{"compound": "cleavage of AlHCl2* into AlHCl* and Cl* on the Al/Cu-terminated (101) surface of θ-phase CuAl2", "method": "RPBE//rev-vdW-DF2", "remark": "this method puts whole depositions too far uphill", "ΔE_rxn (species adsorbed separately) [eV]": -0.10}
{"compound": "dissociation of adsorbed Si3H8 into SiH3SiHSiH3* and H* on Si-terminated CoSi2(111) bearing 1.3 ⁱPr-amd per nm²", "system": "1.49 nm² cell, iPr-amd: N,N'-diisopropylacetamidinate", "method": "rev-vdW-DF2", "remark": "not checked against measurements; an adsorbed state may be short-lived", "ΔE_rxn (species adsorbed separately) [eV]": -0.88}
{"compound": "N2H4* → NH2NH* + H* on Ru(10-15) already carrying 5.9 × 10¹⁴ C2H5/cm²", "system": "cell cross-section 1.35 nm^2", "method": "r2SCAN+rVV10//rev-vdW-DF2", "remark": "not checked against measurements; the layer rearranges into a lower form than its reference; the layer rearranges into a higher form than its reference, and a lower one may exist; the layer has a lower arrangement that the search missed; the search may have missed a lower arrangement of the layer", "ΔE_rxn (species adsorbed separately) [eV]": -0.81}
{"compound": "reaction cyclo[CH2CH2CH2CH2CH2]* → cyclo[CH2CH2CH2CH2CH]* + H* on Si-terminated HfSi(210) (axes b < c < a)", "method": "RPBE//rev-vdW-DF2", "remark": "not checked against measurements", "ΔE_rxn (species adsorbed separately) [eV]": 0.99}
{"compound": "reaction Al(EtCp)Cl* → AlCl* + (EtCp)* on Al-terminated Ni2Al3(10-11)", "method": "rev-vdW-DF2", "remark": "this method puts whole depositions too far uphill", "ΔE_rxn (species adsorbed separately) [eV]": -0.68}
{"compound": "α-quartz SiO2(0001) with 9.7 × 10¹⁴ F atoms/cm²", "system": "etch step (*O)SiF3 + CHF3(g) → *OCHF2 + SiF4(g) (CHF3 breaking the last Si-O back bond; once the site has reacted with 1 HF), supercell cross-section 1.44 nm²", "method": "RPBE//r2SCAN+rVV10", "remark": "not checked against measurements", "net energy change from isolated reactants to isolated products [eV]": -0.13}
{"compound": "elementary step NiHCl* + * → NiCl* + H* on NiAl(100) with Al termination", "method": "rev-vdW-DF2", "remark": "this method puts whole depositions too far uphill", "ΔE_rxn (species adsorbed separately) [eV]": 0.18}
{"compound": "the reaction SiH2N(CH3)2* → N(CH3)2* + SiH2* on Ni/Si-terminated NiSi(010) (axes b < a < c)", "method": "rev-vdW-DF2", "remark": "not checked against measurements", "ΔE_rxn (species adsorbed separately) [eV]": -0.11}